DFT results

According to DFT (r2SCAN), Ca₂RhGa₃ (P6₃/mmc) has an imaginary dielectric function ε_2 (interband only) at 0.5 eV of 58, an imaginary dielectric function ε_2 (interband only) at 0.75 eV of 27, an imaginary dielectric function ε_2 (interband only) at 1 eV of 32, an imaginary dielectric function ε_2 (interband only) at 1.25 eV of 22, an imaginary dielectric function ε_2 (interband only) at 1.5 eV of 17 and an imaginary dielectric function ε_2 (interband only) at 2 eV of 21.